DFT results

At the r2SCAN meta-GGA level, a Ga atom (bonded to 6 O; 3.84 Å from the defect) at an O vacancy (charge 0; the missing O was bonded to 3 Ga; nearest metals Ga at 1.6 Å, Ga at 1.6 Å, Ga at 2.3 Å, Ga at 3.3 Å and Ga at 3.7 Å) in amorphous GaZnO_x (Ga/Zn = 5/1) (remark: such values missed their lab check; a learned potential made the glass) shows a ⁷¹Ga C_Q of 10.3 MHz and an electric field gradient asymmetry parameter of 0.12. At the LAK on r²SCAN geometries level, a Ga atom (bonded to 4 O at 1.82 to 1.86 Å) in amorphous-phase Ga2O3 (undefected host, quenched structure no. 4) (remark: such values missed their lab check; a learned potential made the glass) shows a ⁷¹Ga C_Q of -6.5 MHz.